DFT results

MnFeCo3Pd3 (Pmmm, no. 47), +3% [100]/[001] shear strain by LDA -> magnetization M 1.27 μB/atom
CoCuAl (F-43m), +1% biaxial strain in the (111) plane by PBEsol -> magnetization M 0.21 μB/atom
RuCoPtAl3 (P4mm) by r2SCAN -> magnetization M 0.07 μB/atom
FeCoPt (Imm2, no. 44), ε_[010] = -1%, uniaxial by PBEsol -> magnetization M 1.58 μB/atom
MnRuCo2Pb2 (P-3m1), +1.5% uniaxial strain along [1-100] by PBEsol -> magnetization M 0.93 μB/atom
TiNbO4 (P-4m2) by revPBE -> magnetization M 0.16 μB/atom
Na2MnNiO3 (P212121, no. 19) by PBE+U -> magnetization M 0.00 μB/atom
MnSiSb2 (P3m1), +1.5% biaxial strain in the (0001) plane by r2SCAN -> magnetization M 0.97 μB/atom